Calculated properties

Crystal & System & Method & Remark & Result \\
\hline
N on O's site in amorphous In-Ga-Zn oxide (In:Ga:Zn = 3:1:1) & Fermi level at the conduction band minimum, against ½N2 and ½O2 & HISS & a learned potential made the glass; not checked against measurements, and a related check on crystals missed & standard deviation of the formation energy over sites, charge state +1 0.53 eV; standard deviation of the formation energy over sites, charge state -1 0.26 eV \\
O-site vacancy in amorphous quaternary In–Ga–Zn–O, In:Ga:Zn = 4:1:1 & Fermi level at the conduction band edge, relative to ½O₂ & HISS & a learned potential made the glass; not checked against measurements; some of its traps are shallow in r2SCAN, and may ionise in a larger cell & standard deviation of the formation energy over sites, charge state 0 0.31 eV \\
interstitial hydrogen in amorphous indium gallium zinc oxide (In:Ga:Zn = 3:1:2) & Fermi level at the conduction band edge, relative to ½H₂ & DD-PBE0 & a learned potential made the glass; not checked against measurements & standard deviation of the formation energy over sites, charge state +1 0.21 eV; standard deviation of the formation energy over sites in charge state -1 (only hydride configurations counted for charge -1) 0.33 eV \\
chlorine substituting for oxygen in amorphous indium gallium zinc oxide (In:Ga:Zn = 5:1:6) & E_F = CBM, chemical-potential references ½Cl₂, ½O₂ & DD-PBE0 & a learned potential made the glass; not checked against measurements; some sites trap no further electrons & standard deviation of the formation energy over sites, charge state +1 0.38 eV \\